Calculated properties

Formula, Space group, Functional, Density of states within about 0.4 eV of the Fermi level [states/eV per atom]
TaNbIn2Se4, #187, PBE, 0.382